At the GGA-PBEsol level, fcc Ir Σ27 (1 4̄ 1)/(1̄1 4̄ 5) asymmetric grain boundary (θ = 35.4°) with interstitial O (MLIP stability rank 112/123 (rank 1 most stable), solute coverage 1.06 atoms/nm²) (remark: not checked against measurements) shows a segregation energy relative to the most stable bulk Ir site (negative = bound) of 0.34 eV.